First-principles data

At the r2SCAN level, S migration by the interstitial mechanism in CaF2 (Fm-3m) (path: the lowest for long-range travel, charge +2) (remark: a rival form or path lies close; not checked against measurements) shows a lowest principal value of the saddle's elastic dipole less the ground state's orientation average (positive if it expands the crystal) of -2.3 eV, a middle principal value of the saddle's elastic dipole less the ground state's orientation average (positive if it expands the crystal) of 0.8 eV and a highest principal value of the saddle's elastic dipole less the ground state's orientation average (positive if it expands the crystal) of 8.8 eV.